DFT results

As measured, U3Si2 (P4/mbm) has a density of 12.2 g/cm³ (ε, tetragonal).
Task: estimate the r2SCAN result for triuranium disilicide (U3Si2) (P4/mbm).
Answer: density 11.69 g/cm³, cohesive energy 5.42 eV/atom and states at Fermi level 1.19 per eV per atom

Task: estimate the r2SCAN result for Er2Ni2Ga (Immm).
Answer: density 9.79 g/cm³, energy above competing phases -16 meV/atom and states at Fermi level 0.54 per eV per atom

Q: What does r2SCAN give for SrScF5 (C2/c)?
A: The density is 4.41 g/cm³ and the cohesive energy is 5.72 eV/atom.

Q: What does LDA give for barium hexafluorotitanate (BaTiF6) (R-3m)?
A: The density is 4.67 g/cm³.

Q: What does r2SCAN+rVV10 give for PbSi2O6 (P42/mnm)?
A: The density is 6.95 g/cm³, the energy above competing phases is 243 meV/atom and the cohesive energy is 5.45 eV/atom.

In the lab, CsI (Pm-3m) shows a cohesive energy of 534 kJ/mol (heats of formation). In the lab, CsI (cubic, Pm-3m) shows a density of 4.51 g/cm³ (298 K).
Task: estimate the r2SCAN+rVV10 result for rock salt cesium iodide.
Answer: density 3.80 g/cm³, energy above competing phases 39 meV/atom and cohesive energy 2.86 eV/atom

Task: estimate the r2SCAN result for Ba2AlSbO6 (R-3m).
Answer: density 6.43 g/cm³, energy above competing phases 6 meV/atom and cohesive energy 5.44 eV/atom

When SrCdGeS4 (Ama2) is measured, the density is 3.908 g/cm³ (orthorhombic, calculated from lattice parameters).
Q: What does r2SCAN give for SrCdGeS4 (Ama2)?
A: The density is 3.83 g/cm³, the energy above competing phases is -30 meV/atom and the cohesive energy is 3.82 eV/atom.

Task: estimate the r2SCAN result for LaPt2Si2 (P4/nmm).
Answer: density 10.62 g/cm³, energy above competing phases -83 meV/atom, cohesive energy 6.11 eV/atom and states at Fermi level 0.49 per eV per atom

Task: estimate the r2SCAN+rVV10 result for rubidium tetrachloroplatinate (Rb2PtCl4) (P4/mmm).
Answer: density 3.87 g/cm³, energy above competing phases 28 meV/atom and cohesive energy 3.49 eV/atom

Q: What does r2SCAN give for CaSbO2I (P21/m)?
A: The density is 4.79 g/cm³, the energy above competing phases is 39 meV/atom and the cohesive energy is 4.30 eV/atom.

Q: What does r2SCAN give for Pt3B (P-31m)?
A: The density is 18.23 g/cm³, the cohesive energy is 5.97 eV/atom and the states at Fermi level is 0.343 per eV per atom.

Task: estimate the r2SCAN result for Tm3B2N4 (Immm).
Answer: density 9.56 g/cm³, energy above competing phases 81 meV/atom and states at Fermi level 0.08 per eV per atom

Q: What does r2SCAN give for NaTi2Cd2C (P-3m1)?
A: The density is 5.54 g/cm³, the energy above competing phases is 54 meV/atom, the cohesive energy is 3.78 eV/atom and the states at Fermi level is 0.57 per eV per atom.

Task: estimate the PBEsol result for K2Na5O2Br3 (I4/mmm).
Answer: density 2.87 g/cm³

Task: estimate the r2SCAN result for Ac4Sb3 (I-43d).
Answer: density 8.24 g/cm³, energy above competing phases 72 meV/atom, cohesive energy 4.33 eV/atom and states at Fermi level 1.12 per eV per atom

Q: What does r2SCAN+rVV10 give for WSeBr (R3m)?
A: The density is 8.82 g/cm³, the energy above competing phases is 153 meV/atom and the cohesive energy is 4.62 eV/atom.

Q: What does r2SCAN give for ScRe2BC (Cmcm)?
A: The density is 11.65 g/cm³, the cohesive energy is 6.97 eV/atom and the states at Fermi level is 0.307 per eV per atom.

Task: estimate the r2SCAN result for Zr3Mo2Si3 (P63/mcm).
Answer: density 6.72 g/cm³, energy above competing phases 73 meV/atom, cohesive energy 6.04 eV/atom and states at Fermi level 0.38 per eV per atom

Q: What does r2SCAN+rVV10 give for LiVSe2 (P63/mmc) (no spin)?
A: The density is 5.37 g/cm³ and the cohesive energy is 4.06 eV/atom.

As measured, NaGaO2 (β-NaFeO2 type, Pna21) has a density of 3.91 g/cm³.
Q: What does r2SCAN give for NaGaO2 (R-3m)?
A: The density is 5.07 g/cm³, the energy above competing phases is 8 meV/atom and the cohesive energy is 4.43 eV/atom.

Q: What does r2SCAN give for RaBaMgH6 (P3m1)?
A: The density is 4.93 g/cm³, the energy above competing phases is 3 meV/atom and the cohesive energy is 2.67 eV/atom.

Task: estimate the r2SCAN result for Cu2ZrGeS4 (P2/m).
Answer: density 4.56 g/cm³

Task: estimate the r2SCAN result for CsLiY2O4 (R3m).
Answer: density 5.00 g/cm³, energy above competing phases 52 meV/atom and cohesive energy 5.71 eV/atom

Task: estimate the r2SCAN result for LaPrMg4 (F-43m).
Answer: density 3.75 g/cm³, energy above competing phases 2 meV/atom and states at Fermi level 0.81 per eV per atom

Task: estimate the r2SCAN result for caesium lithium tungstate (CsLiWO4) (C2221).
Answer: density 4.39 g/cm³, energy above competing phases -22 meV/atom and cohesive energy 5.51 eV/atom

Task: estimate the r2SCAN result for Pt4BiP6 (C2/c).
Answer: density 10.33 g/cm³, energy above competing phases 32 meV/atom, cohesive energy 4.79 eV/atom and states at Fermi level 0.22 per eV per atom

Q: What does PBE give for BaPt (Fm-3m)?
A: The density is 8.31 g/cm³, the energy above competing phases is 148 meV/atom and the cohesive energy is 4.36 eV/atom.

In experiments on AgNO3 (Pbca), the density is 4.352 g/cm³ (292 K).
Q: What does r2SCAN give for AgNO3 (R-3c)?
A: The density is 4.31 g/cm³, the energy above competing phases is 8 meV/atom and the cohesive energy is 3.53 eV/atom.

Task: estimate the r2SCAN+rVV10 result for Sr2SiSe4 (Pnma).
Answer: density 3.93 g/cm³, energy above competing phases 40 meV/atom and cohesive energy 4.37 eV/atom

Q: What does r2SCAN give for sodium yttrium oxide (NaYO2) (R-3m)?
A: The density is 4.34 g/cm³, the energy above competing phases is 10 meV/atom and the cohesive energy is 5.76 eV/atom.

When Rb2TiF6 (P-3m1) is measured, the density is 3.6 g/cm³.
Task: estimate the r2SCAN result for rubidium hexafluorotitanate (Rb2TiF6) (P-3m1).
Answer: density 3.83 g/cm³, energy above competing phases -56 meV/atom and cohesive energy 4.80 eV/atom